Simulation summary

| crystal | space group | theory | remark | result |
|---|---|---|---|---|
| molybdenum oxide (MoO3) | P63 | r²SCAN+U | - | shear modulus 54 GPa; Young's modulus 131 GPa |
| titanium tantalum vanadium oxide (Ti6TaV3O22) | P1 | r²SCAN+U with the gap of HSE06, with independent particles | - | film's extinction coefficient k at 248 nm 1.61; film's refractive index n at 248 nm 2.93 |
| RaBa2PbTe4 | Cmmm | r2SCAN | - | energy of formation -1.66 eV per atom |
| ordered Sn0.1Ge0.5Si0.4 | P21 | HSE06 | - | energy of formation 0.05 eV per atom |
| indium tungsten oxide (In6WO12) | R-3 | HSE06 | - | energy of formation -1.72 eV per atom |
| Zr7TaN8 | P-6m2 | r2SCAN | - | volume 11.9 Å³ per atom |
| Nb4Ti5Al2Li4O25 | P1 | r2SCAN | without LO-TO splitting | top optical phonon 1012 cm⁻¹ |
| ordered Sc0.5Al9.5N9 | P3m1 | r²SCAN, for the best-conducting or the mean polarisation | - | photon energy at which transitions between bands give an ε2 of 1 for the best-conducting or the mean polarisation 0.32 eV; energy of the lowest plasmon for the best-conducting or the mean polarisation 1.36 eV |